Ge₀.₀₇₅Zr₀.₉₂₅O₂ [P2₁/c, #14], random substitutional alloy
functional: HSE06
theoretical E_gap with SO coupling: 5.15 eV

Cu1.25Au0.75O [Pn-3m], random alloy
functional: HSE06
theoretical E_gap with SO coupling: 1.43 eV
theoretical Eg bowing factor: 0.49 eV
bowing parameter with spin-orbit coupling: 0.32 eV